Simulation summary

Crystal, Symmetry, Functional, Calculated bandgap [eV]
ScSb3Se6, R3m, r²SCAN0, 1.39